DFT results

Calculations on a silicon vacancy with 3 added hydrogen atoms near the interface of Si$_4$O$_5$N$_2$ on silicon(001) (1.0 Å from interface 1 on the Si side) with r2SCAN (remark: one site in one model; a nearby site is lower; a lower state of another sort isn't counted; not checked against measurements) yield a binding energy of 3 H relative to free atoms (positive = bound), in charge state -1 before and after of 8.94 eV.
Calculations on a Si vacancy with added 3 H near the interface of pseudomorphic Si0.5Ge0.5 on Si(001) (3.4 Å into the Si from interface 1) with HISS (remark: one site in one model; not checked against measurements) yield a binding energy of 3 H relative to free atoms (positive = bound), in charge state +1 before and after of 9.54 eV, a binding energy of 3 H relative to free atoms (positive = bound), in charge state 0 before and after of 9.75 eV, an E$_b$ relative to 3 isolated H atoms (E$_b$ > 0 if bound), E$_F$ at the valence band maximum of Si$_{0.5}$Ge$_{0.5}$ of 9.75 eV and a dissociation energy into 3 free H atoms, Fermi level at the CBM of Si$_{0.5}$Ge$_{0.5}$ of 9.07 eV.
Calculations on a silicon vacancy with 3 added hydrogen atoms near the interface of HfO$_2$ on silicon(001) (distance from interface 1 3.1 Å, within Si, upper (001) face adjoining HfO$_2$) with HSE06 (remark: one site in one model; includes a wider rearrangement of the stack; its rebonding leaves an atom further out short of a bond; not checked against measurements) yield an E$_{bind}$ (positive = bound) referenced to 3 H atoms in vacuum, E$_F$ = E$_V$ of Si of 7.25 eV and a binding energy vs. 3 free H atoms (bound if > 0), Fermi energy at the centre of the Si gap of 8.10 eV.